r²SCAN-D4//ωB97X-D3(BJ) predicts that the gas-phase dissociation AlH2(NHtBu) → AlH2 + NHtBu (remark: not checked against measurements) has a bond dissociation energy at 0 K of 4.10 eV.

LAK on r²SCAN geometries gives a Ga atom (bonded to 4 O; 2.92 Å from the defect) at an O vacancy holding one H (charge +1; as H on metal; the missing O was bonded to 2 Ga and 1 Zn; nearest metals Ga at 1.9 Å, Zn at 2.4 Å, Ga at 2.9 Å, Ga at 3.0 Å and In at 3.5 Å) in amorphous InGaZnO4 (remark: such values missed their lab check; a learned potential made the glass) a quadrupole coupling C_Q of ⁷¹Ga of 13.4 MHz.